Formula  Symmetry  System  Method  Result  expt.
LiGaSe2  Pna21  -  r2SCANh  calculated E_gap 3.33 eV  band gap = 3.65 eV (single crystal, 298 K)
alpha-InCl  P213, #198  geometry: r2SCAN-rVV10  LC-ωPBE  calculated smallest direct band-gap energy E_g,dir 6.79 eV  -
Ni3(BO3)2  Pnnm, #58  -  RPBE  total (electronic + ionic) dielectric constant 10.6  -
γ-Ge3N4  -  r2SCAN-optimized structure  DD-RSH-CAM with spin-orbit coupling  calculated smallest direct band-gap energy E_g,dir 3.86 eV  -
B1 YbTe  -  -  r2SCAN0  unit cell dimension a 6.383 Å  a = 6.361 Å (NaCl type, 298 K)
B11 ZrAg  -  -  r2SCAN-L  unit cell dimension a 3.486 Å; c lattice constant 6.653 Å  a = 3.47 Å (TiCu type (B11))
BaEr2ZnO5  Pnma  -  PBEsol  high-frequency relative permittivity 4.60  -
pyrite FeS2  Pa-3, #205  -  PBE0  single-crystal elastic constant C33 367 GPa; single-crystal elastic constant C44 120 GPa; single-crystal elastic constant C66 120 GPa  C44 = 105.2 GPa (pyrite, single crystal, 298 K)